Calculated properties

With r²SCAN, we obtain for Pt4GeSi3 in Pm a colour CIELAB (L*) of 72, a colour CIELAB (a*) of 1, a colour CIELAB (b*) of -4 and a colour CIELAB (C*) of 4. With r2SCAN+rVV10, we obtain for InRb4Ge3Br12 in Im-3m a field gradient's asymmetry (Ge) of 0.00, a quadrupole coupling size (Ge) of 14.2 MHz and a highest NQR line (Ge) of 2.36 MHz.